Calculated properties

RuVO2F6 [Amm2] | r2SCAN+rVV10 | ΔH_f: -2.29 eV per atom
orthorhombic LaGaN [Cmcm, orthorhombic] | r2SCAN+rVV10 | ΔH_f: -1.15 eV per atom
InSCl [F-43m] | r2SCAN+rVV10 | ΔH_f: -1.03 eV per atom
tetragonal Zr4Co4Si7 [I4/mmm, tetragonal] | r2SCAN | ΔH_f: -0.76 eV per atom
triclinic HeTi12Ge4 [P-1, triclinic], nonmagnetic calculation | r2SCAN | ΔH_f: -0.27 eV per atom
orthorhombic Ta10Ni2Rh3 [Pnnm, orthorhombic] | r2SCAN | ΔH_f: -0.30 eV per atom
tetragonal LaZnSnO [P4/nmm, tetragonal] | PBEsol | ΔH_f: -1.64 eV per atom
orthorhombic Ni6Ge3Sb [Pmc21, orthorhombic] | r2SCAN | ΔH_f: -0.24 eV per atom
orthorhombic Sc12Co2IrSnSi2 [Immm, orthorhombic] | r2SCAN | ΔH_f: -0.58 eV per atom
triclinic BaNi2Pt6HgSi8 [P1, triclinic] | PBEsol | ΔH_f: -0.66 eV per atom
monoclinic BaCaCoN2 [C2/m, monoclinic] | r2SCAN | ΔH_f: -0.66 eV per atom
monoclinic CuAg3Au2 [C2/m, monoclinic] | r2SCAN | ΔH_f: -0.02 eV per atom
hexagonal Cr2Pt2N [P63/mmc, hexagonal] | PBEsol | ΔH_f: -0.44 eV per atom
hexagonal Ti3Mo2N5 [P63/mmc, hexagonal] | r2SCAN | ΔH_f: -1.28 eV per atom
TlBiO3 [Pna21] | r2SCAN | ΔH_f: -1.00 eV per atom
Tl3HgRu4O14 [R-3m] | r2SCAN | ΔH_f: -1.00 eV per atom